Within ωB97M-V//ωB97X-D3(BJ), the gas-phase dissociation HCS⁺ → CH⁺ + S (remark: not checked against measurements) is found to have a 0 K dissociation energy of 9.13 eV.
the gas-phase dissociation SnCl3(SMe)⁺ → SnCl3⁺ + SMe was studied in ωB97M-V//ωB97X-D3(BJ) (remark: not checked against measurements), where its 0 K dissociation energy equals 2.05 eV.
the gas-phase dissociation SnF2(NH2)⁺ → SnF2 + NH2⁺ was studied in ωB97M-V//ωB97X-D3(BJ) (remark: not checked against measurements; a structure keeps a stray imaginary mode), where its 0 K dissociation energy equals 3.35 eV.
Within ωB97M-V//ωB97X-D3(BJ), the gas-phase dissociation NbCl5(PH3)⁻ → NbCl4(PH3)⁻ + Cl (remark: not checked against measurements; far from the other functionals) is found to have a 0 K dissociation energy of 3.34 eV.
Within ωB97M-V//ωB97X-D3(BJ), the gas-phase dissociation SiH3(nBu)⁺ → SiH2(nBu)⁺ + H (remark: not checked against measurements) is found to have a 0 K dissociation energy of 0.98 eV.
the gas-phase dissociation MoCpH(CO)⁻ → MoH(CO)⁻ + Cp was studied in ωB97M-V//ωB97X-D3(BJ) (remark: not checked against measurements; a ground state's spin is unsure), where its 0 K dissociation energy equals 4.32 eV.
Within ωB97M-V//ωB97X-D3(BJ), the gas-phase dissociation TaCl4(OPh)⁺ → TaCl3(OPh)⁺ + Cl (remark: not checked against measurements) is found to have a 0 K dissociation energy of 1.95 eV.
Within ωB97M-V//ωB97X-D3(BJ), loss of H⁻ from gaseous ZnHCl⁻ to give ZnCl (remark: not checked against measurements) is found to have a 0 K dissociation energy of 2.91 eV.
the gas-phase dissociation Ta(OEt)3⁻ → Ta(OEt)2⁻ + OEt was studied in ωB97M-V//ωB97X-D3(BJ) (remark: not checked against measurements; a ground state's spin is unsure; a structure keeps a stray imaginary mode; the ion is at best metastable), where its 0 K dissociation energy equals 4.00 eV.
Within ωB97M-V//ωB97X-D3(BJ), the breakup of the free negative ion GeFI3⁻ into GeFI2⁻ and I fragments (remark: not checked against measurements) is found to have a 0 K dissociation energy of 1.02 eV.
the Mo(OH) + F⁺ dissociation channel of isolated MoF(OH)⁺ was studied in ωB97M-V//ωB97X-D3(BJ) (remark: not checked against measurements), where its 0 K dissociation energy equals 14.97 eV.
Within ωB97M-V//ωB97X-D3(BJ), the gas-phase dissociation GeCl4(NHMe2)⁺ (in loosely held pieces) → GeCl4⁺ + HNMe2 (remark: not checked against measurements) is found to have a 0 K dissociation energy of 3.52 eV.
Within ωB97M-V//ωB97X-D3(BJ), the gas-phase dissociation Mo(iPrCp)2H⁻ → Mo(iPrCp)2⁻ + H (remark: not checked against measurements) is found to have a 0 K dissociation energy of 2.80 eV.
Within ωB97M-V//ωB97X-D3(BJ), NiHI⁺(g) dissociating from its rearranged geometry to NiH⁺(g) and I(g) (remark: not checked against measurements) is found to have a 0 K dissociation energy of 2.73 eV.
Within ωB97M-V//ωB97X-D3(BJ), the gas-phase dissociation Ta(SH)4⁻ → Ta(SH)3⁻ (rearranged) + SH (remark: not checked against measurements; a ground state's spin is unsure; spin-contaminated) is found to have a 0 K dissociation energy of 1.84 eV.
the gas-phase dissociation SiH2FI⁻ → SiHFI⁻ + H was studied in ωB97M-V//ωB97X-D3(BJ) (remark: not checked against measurements), where its 0 K dissociation energy equals 1.84 eV.
Within ωB97M-V//ωB97X-D3(BJ), the HfI3 + I⁺ dissociation channel of isolated HfI4⁺ (remark: not checked against measurements; includes a large, rough spin-orbit shift) is found to have a 0 K dissociation energy of 4.55 eV.
the gas-phase dissociation GeH(OMe)⁻ → GeH + OCH3⁻ was studied in ωB97M-V//ωB97X-D3(BJ) (remark: not checked against measurements), where its 0 K dissociation energy equals 2.83 eV.
Within ωB97M-V//ωB97X-D3(BJ), the gas-phase dissociation In(allyl)Me⁺ → In(allyl)⁺ + CH3 (remark: not checked against measurements) is found to have a 0 K dissociation energy of 1.86 eV.
the gas-phase dissociation SnMe(NMe2)3⁻ → SnMe(NMe2)2⁻ + NMe2 was studied in ωB97M-V//ωB97X-D3(BJ) (remark: not checked against measurements), where its 0 K dissociation energy equals 0.59 eV.
the breakup of the free negative ion LaF3⁻ into LaF2⁻ and F fragments was studied in ωB97M-V//ωB97X-D3(BJ) (remark: not checked against measurements), where its 0 K dissociation energy equals 6.53 eV.
Within ωB97M-V//ωB97X-D3(BJ), the gas-phase dissociation MoF2Cl2⁻ → MoFCl2 + F⁻ (remark: not checked against measurements) is found to have a 0 K dissociation energy of 3.90 eV.
Within ωB97M-V//ωB97X-D3(BJ), the gas-phase dissociation SiH2FI⁻ → SiH2F + I⁻ (remark: not checked against measurements) is found to have a 0 K dissociation energy of 0.77 eV.
the reaction FeCl2(CO)2⁺(g) → FeCl2(CO)(g) + CO⁺(g) was studied in ωB97M-V//ωB97X-D3(BJ) (remark: not checked against measurements; a ground state's spin is unsure), where its 0 K dissociation energy equals 5.55 eV.